DFT results

TiNbAlN (11-20) surface in P-6m2, 7.5 Å thick film | PBEsol | surface energy 2.47 J/m²
Ca2WO5 (001) surface in C2, 10.7 Å thick film | BLYP | conduction band minimum below the vacuum level 1.39 eV